Computed values

1. a single Ru adatom on θ-TaN(0001), with a full layer of NH in the places of the next N: rev-vdW-DF2 (remark: the same calculation in r2SCAN+rVV10 missed its lab check on metal adatoms; the adatom is metastable, as it's lower once it enters or rearranges the surface; it has partly or wholly broken a bond of the surface; an idealized termination) E_ads (vs. isolated atom, negative = bound) -3.618 eV